Simulation summary

Task: estimate the DFT-PBEsol result for a neutral tellurium antisite on the lead site (next to 6 Se) in Pb8SSe6Te (Cmmm, No. 65) (32-atom cell, from the pure elements).
Answer: defect formation energy 2.06 eV

Task: estimate the MACE-MPA-0 (machine-learned potential) result for a neutral vacant zirconium site (site 2 of 5) in HfZr12Al3 intermetallic (P4/mmm, No. 123) (32-atom cell, from the pure elements).
Answer: defect formation energy 2.12 eV